{"compound": "gaseous La(NMe2)3", "system": "name: tris(dimethylamido)lanthanum", "method": "ωB97X-D3(BJ)", "centre-to-ligand La–N distance [Å]": 2.306, "N–La–N angle [degrees]": 120}